First-principles data

β-Si3N4 (space group P63/m), Sb on N's site, on the N site with 3 Si neighbours at a mean 1.74 Å, net spin 1 μB at charge +3 and 0 μB at charge +2, in a metastable form at charge +2 by DD-r²SCAN (remark: it has rearranged away from the named sites; such barriers missed their lab check, and real ones can be far lower) → classical capture barrier from the configuration-coordinate curves (hole capture at charge +2) 0.01 eV, Marcus capture barrier (hole capture at charge +2) 0.01 eV
monoclinic HfO2 (space group P21/c), Os substitutional on Hf, net spin 1 μB at charge -3 and 0 μB at charge -4, in a metastable form at charge -3 by r2SCAN (remark: one charge is never the lowest (negative U); such barriers missed their lab check, and real ones can be far lower) → classical capture barrier from the configuration-coordinate curves (electron capture at charge -3) 0.02 eV, Marcus capture barrier (electron capture at charge -3) 0.02 eV
wurtzite GaN (space group P63mc), Rh on Ga's site, net spin 0 μB at charge +2 and 1 μB at charge +1 by HSE06 (remark: from an extrapolated curve; such barriers missed their lab check, and real ones can be far lower) → classical capture barrier from the configuration-coordinate curves (electron capture at charge +2) 1.12 eV